Simulation summary

Task: estimate the PBE0-D3(BJ) result for gaseous SeH(NEt2).
Answer: molecular dipole moment 1.37 D, ε_HOMO -6.62 eV, calculated HOMO/LUMO gap, ΔE_H-L 6.35 eV, zero-point vibrational energy 384.7 kJ mol⁻¹, standard entropy S° at 298 K 378 J/(mol K) and harmonic IR peak position of the most intense band 2954 cm^-1

Task: estimate the PBE0-D3(BJ) result for gaseous SiH(CH3)3.
Answer: molecular dipole moment 0.59 D, ε_HOMO -8.54 eV, calculated energy gap between the HOMO and LUMO 8.36 eV, ZPE 311.5 kJ mol⁻¹ and standard entropy S° at 298 K 331 J/(mol K)

Task: estimate the PBE0-D3(BJ) result for gaseous LaCl2(NEt2).
Answer: molecular dipole moment 4.48 D, ε_HOMO -6.64 eV, calculated HOMO/LUMO gap, ΔE_H-L 4.74 eV, zero-point vibrational energy 365.6 kJ mol⁻¹, standard entropy S° at 298 K 485 J/(mol K) and harmonic IR peak position of the most intense band 306 cm^-1

Task: estimate the ωB97M-V without VV10//ωB97X-D3(BJ) result for gaseous B(NH2) (name: amidoboron).
Answer: dipole moment μ 3.75 D

Q: What does ωB97M-V without VV10//ωB97X-D3(BJ) give for gaseous SiCl3(OtBu) (name: (tert-butoxy)trichlorosilane)?
A: The dipole moment μ is 2.75 D.

Q: What does ωB97X-D3(BJ) give for gaseous Rh(C2H4)2(CH3O)?
A: The μ is 2.03 D.

Q: What does PBE0-D3(BJ) give for gaseous V(NtBu)I3?
A: The molecular dipole moment is 3.76 D, the ε_HOMO is -7.32 eV, the calculated HOMO/LUMO gap, ΔE_H-L is 3.90 eV, the zero-point vibrational energy is 339.7 kJ mol⁻¹, the standard entropy S° at 298 K is 509 J/(mol K) and the harmonic IR peak position of the most intense band is 1315 cm^-1.

Task: estimate the scalar-relativistic r2SCAN result for the O + Cr system (two neutral atoms in free space) (most stable electronic state found, plus sign indicates excess positive charge on the Cr side).
Answer: dipole at 0.4 Å internuclear separation -0.29 D, dipole at 0.45 Å internuclear separation -0.90 D, dipole at 0.5 Å internuclear separation -0.41 D, dipole at 0.6 Å internuclear separation -2.14 D, dipole at 0.7 Å internuclear separation -3.15 D and dipole at 0.8 Å internuclear separation -3.31 D

Q: What does ωB97M-V without VV10//ωB97X-D3(BJ) give for gaseous Nb(NtBu)Br (name: bromo(tert-butylimido)niobium)?
A: The dipole moment μ is 3.20 D.

Q: What does ωB97M-V without VV10//ωB97X-D3(BJ) give for gaseous SnCl2(C2H4) (name: dichloro(ethylene)tin)?
A: The dipole moment μ is 3.95 D.

Task: estimate the scalar-relativistic r2SCAN result for an isolated pair of neutral He and F atoms (lowest electronic state found, positive if the F end is positive).
Answer: dipole at 0.05 Å internuclear separation 0.33 D, dipole at 0.07 Å internuclear separation 0.74 D, dipole at 0.1 Å internuclear separation 1.64 D, dipole at 0.125 Å internuclear separation 2.41 D, dipole at 0.15 Å internuclear separation 2.99 D and dipole at 0.2 Å internuclear separation 3.46 D

Q: What does PBE0-D3(BJ) give for gaseous Si(NEt2)4?
A: The molecular dipole moment is 0.00 D, the ε_HOMO is -5.80 eV, the calculated HOMO/LUMO gap, ΔE_H-L is 5.64 eV, the zero-point vibrational energy is 1474.0 kJ mol⁻¹, the standard entropy S° at 298 K is 733 J/(mol K) and the harmonic IR peak position of the most intense band is 3123 cm^-1.

Task: estimate the PBE0-D3(BJ) result for gaseous B(vinyl)Cl2.
Answer: molecular dipole moment 1.95 D, ε_HOMO -8.56 eV, calculated HOMO/LUMO gap, ΔE_H-L 6.32 eV, zero-point vibrational energy 129.9 kJ mol⁻¹, standard entropy S° at 298 K 326 J/(mol K) and harmonic IR peak position of the most intense band 927 cm^-1

Task: estimate the PBE0-D3(BJ) result for gaseous Cr(PF3)5.
Answer: molecular dipole moment 1.57 D, ε_HOMO -7.64 eV, calculated HOMO/LUMO gap, ΔE_H-L 4.03 eV, zero-point vibrational energy 144.9 kJ mol⁻¹, standard entropy S° at 298 K 712 J/(mol K) and harmonic IR peak position of the most intense band 919 cm^-1

Task: estimate the scalar-relativistic r2SCAN result for the Ne + I system (two neutral atoms in free space) (most stable electronic state found, plus sign indicates excess positive charge on the I side).
Answer: dipole at 1.1 Å internuclear separation -1.74 D, dipole at 1.2 Å internuclear separation -2.15 D, dipole at 1.3 Å internuclear separation -2.50 D, dipole at 1.4 Å internuclear separation -2.81 D, dipole at 1.5 Å internuclear separation -2.99 D and dipole at 1.6 Å internuclear separation -2.94 D

Q: What does ωB97X-D3(BJ) give for gaseous W(SiH2Br)Br4?
A: The μ is 2.25 D.

Q: What does ωB97M-V without VV10//ωB97X-D3(BJ) give for gaseous Me2O (name: dimethyl ether)?
A: The dipole moment μ is 1.29 D and the mean static electronic polarizability volume α′ is 5.02 Å^3.

Task: estimate the rev-vdW-DF2 result for gaseous Cu2(C15H28N3)2 (C15H28N3 has SMILES CN(C)C(=NC1CCCCC1)[N-]C1CCCCC1) (from the crystal with space group P-1, 2 formula units per primitive cell).
Answer: μ 0.00 D, average copper–nitrogen bond length 1.871 Å and mean bridged Cu-Cu distance 2.422 Å

Task: estimate the scalar-relativistic r2SCAN result for the Ne + As system (two neutral atoms in free space) (most stable electronic state found, plus sign indicates excess positive charge on the As side).
Answer: dipole at 2.8 Å internuclear separation -0.31 D, dipole at 3 Å internuclear separation -0.19 D and dipole at 3.25 Å internuclear separation -0.10 D

Q: What does ωB97M-V without VV10//ωB97X-D3(BJ) give for gaseous Mg(iPr)Cl (name: chloro(isopropyl)magnesium)?
A: The dipole moment μ is 2.30 D.

Q: What does scalar-relativistic r2SCAN give for an isolated pair of neutral Ca and Cr atoms (lowest electronic state found, positive if the Cr end is positive)?
A: The dipole at 0.5 Å internuclear separation is -2.65 D, the dipole at 0.6 Å internuclear separation is 1.59 D, the dipole at 0.7 Å internuclear separation is 2.13 D, the dipole at 0.8 Å internuclear separation is 1.49 D, the dipole at 0.9 Å internuclear separation is 0.91 D and the dipole at 1 Å internuclear separation is 1.03 D.

Q: What does ωB97M-V without VV10//ωB97X-D3(BJ) give for gaseous HfCp2Cl2 (name: dichlorobis(cyclopentadienyl)hafnium)?
A: The dipole moment μ is 4.63 D.

Task: estimate the scalar-relativistic r2SCAN result for the Mg + Kr system (two neutral atoms in free space) (most stable electronic state found, plus sign indicates excess positive charge on the Kr side).
Answer: dipole at 3 Å internuclear separation 1.71 D, dipole at 3.25 Å internuclear separation 1.12 D, dipole at 3.5 Å internuclear separation 0.71 D and dipole at 3.75 Å internuclear separation 0.43 D

Q: What does ωB97X-D3(BJ) give for gaseous Ru(CH3CH)Cp(CO)2?
A: The μ is 2.87 D.

Q: What does PBE0-D3(BJ) give for gaseous [MoH5]2?
A: The molecular dipole moment is 0.06 D, the ε_HOMO is -7.74 eV, the calculated HOMO/LUMO gap, ΔE_H-L is 4.91 eV, the zero-point vibrational energy is 194.4 kJ mol⁻¹, the standard entropy S° at 298 K is 324 J/(mol K) and the harmonic IR peak position of the most intense band is 1821 cm^-1.

Q: What does PBE0-D3(BJ) give for gaseous Hf(iPr)(OMe)3?
A: The molecular dipole moment is 1.82 D, the ε_HOMO is -6.23 eV, the calculated HOMO/LUMO gap, ΔE_H-L is 5.89 eV, the zero-point vibrational energy is 566.2 kJ mol⁻¹, the standard entropy S° at 298 K is 576 J/(mol K) and the harmonic IR peak position of the most intense band is 1224 cm^-1.

Task: estimate the PBE0-D3(BJ) result for gaseous SiMe3(CF3).
Answer: molecular dipole moment 3.09 D, ε_HOMO -8.81 eV, calculated HOMO/LUMO gap, ΔE_H-L 8.47 eV, zero-point vibrational energy 328.3 kJ mol⁻¹, standard entropy S° at 298 K 418 J/(mol K) and harmonic IR peak position of the most intense band 1104 cm^-1

Q: What does ωB97X-D3(BJ) give for gaseous triplet CuH(SiHCl2)I (remark: a species has a lower, rearranged form; a species is a high-lying triplet, not what would really form)?
A: The μ is 0.84 D.

Q: What does scalar-relativistic r2SCAN give for an isolated pair of neutral C and In atoms (lowest electronic state found, positive if the In end is positive)?
A: The dipole at 1 Å internuclear separation is 0.25 D, the dipole at 1.1 Å internuclear separation is 0.84 D, the dipole at 1.2 Å internuclear separation is 1.35 D, the dipole at 1.3 Å internuclear separation is 1.80 D, the dipole at 1.4 Å internuclear separation is 2.18 D and the dipole at 1.5 Å internuclear separation is 2.48 D.

Task: estimate the scalar-relativistic r2SCAN result for an isolated pair of neutral He and Ti atoms (lowest electronic state found, positive if the Ti end is positive).
Answer: dipole at 0.05 Å internuclear separation 0.70 D, dipole at 0.07 Å internuclear separation 0.99 D, dipole at 0.1 Å internuclear separation 1.07 D, dipole at 0.125 Å internuclear separation 0.80 D, dipole at 0.15 Å internuclear separation 0.72 D and dipole at 0.2 Å internuclear separation 0.62 D

Q: What does ωB97M-V without VV10//ωB97X-D3(BJ) give for gaseous InMe2(tBu) (name: (tert-butyl)dimethylindium)?
A: The dipole moment μ is 0.13 D.

Q: What does rev-vdW-DF2 give for gaseous Os(C6H8)(C6H6) (C6H8 has SMILES C1=CCCC=C1) (from the crystal with space group P212121, 4 formula units per primitive cell, hypothetical packing copied from the Ru analogue)?
A: The μ is 1.56 D and the average osmium–carbon bond length is 2.206 Å.